Simulation summary

Calculations on tricarbonyl(2,3-dimethylbutadiene)ruthenium adsorbed on a full inhibitor layer of acetic acid (bound by AcOH + NH2* → C2H3O2* + NH3; 4.3 per nm²), less one molecule per cell, on amorphous Si3N4 with 4.3 NH2 and 4.3 NH per 100 Å² of surface (at a gas pressure of 10 Pa, in a 1.16 nm² simulation cell) with transition-state theory on r2SCAN+rVV10 (remark: not checked against measurements; one patch of a glass that a learned potential made; the slab has a lower form; with estimated vibrations) yield a log10(θ) at adsorption-desorption equilibrium for the intact molecule, 250 °C, reactions ignored of -7.9.
With optB88-vdW//rev-vdW-DF2, we obtain for the reaction Mo(OH)Cl2* → MoCl2* + OH* on Mo/N-terminated β-Mo2N(001) (remark: the same calculation in rev-vdW-DF2 missed its lab check) a reaction barrier measured from the adsorbed reactant of 0.60 eV.
Calculations on SrZn2Ge2 (space group I4/mmm) (after r2SCAN structural relaxation) with r2SCAN + Boltzmann transport with a constant mean free path (remark: this method missed its lab check; the bands' parts of the mean Hall coefficient nearly cancel, so unequal scattering could change even its sign) yield an ordinary low-field Hall coefficient R_H for B ∥ a at 295 K (negative for electrons) of 5.49 ×10⁻¹⁰ m³/C, a low-field ordinary Hall coefficient R_H at 295 K for B ∥ c of 0.948 ×10⁻¹⁰ m³/C and a direction-averaged initial slope dρ_H/dB of the ordinary Hall resistivity at 295 K (negative if electron-like) of 3.98 ×10⁻¹⁰ m³/C.
Calculations on the reaction SiMe2(nBu)(NMe2) → C8H20NSi* + H* (by C-H scission; SiMe2(nBu)(NMe2) = butyl(dimethylamino)dimethylsilane) on bare copper(111) (A = 1.48 nm² per cell) with rev-vdW-DF2//r2SCAN+rVV10 (remark: not checked against measurements) yield an E(adsorbed products) − E(separated reactants), with the surface annealed of -0.41 eV.